Crystal	Symmetry	Case	Method	Remark	E_surf [J m-2]
Li	Fm-3m	(001) surface, 12.9 Å film	PBE	-	0.48
Ta2C	Fd-3m	(001) surface, 8.8 Å film	LDA	doubtful: it includes the strain energy of another functional's geometry	2.72
RuNiGe2	P21	(100) surface, 4.8 Å film	PBE	-	1.33
(010)-oriented NbMo surface	Cmmm, No. 65	film thickness 11.5 Å	WC	doubtful: it includes the strain energy of another functional's geometry	2.72
(100)-oriented RuCuAl4 surface	I422, No. 97	film thickness 11.9 Å	PBEsol	-	1.85
(001)-oriented Mg3Zn2O5 surface	Immm, No. 71	film thickness 15.1 Å	PBEsol+D3(BJ)+U	doubtful: it includes the strain energy of another functional's geometry	2.39
Si2CGe	P3m1	(11-20) surface, 5.1 Å film	PBEsol	-	0.72
InAlSb2	R3m	(11-20) surface, 11.2 Å film	PBE	doubtful: it includes the strain energy of another functional's geometry	0.45